We ran DFT-PBEsol on digallium pentatelluride (I4/m) (remark: without LO-TO splitting) and found that its highest phonon wavenumber at q = 0 (without LO–TO splitting) is 231 1/cm.